Calculated properties

At the r2SCAN level, non-crystalline IGZO (Ga:In:Zn = 69:19:12) (remark: a learned potential made the glass) shows a static dielectric constant of 13.8.

At the r²SCAN+rVV10 level, non-crystalline Si0.3C0.7:H (10 at.% H, ρ = 2.616 g/cm³) (remark: a learned potential made the glass) shows a Young's modulus of 251 GPa, a mean bond length of 1.757 Å, a formation energy of 0.390 eV/atom and a pressure of 2.9 GPa.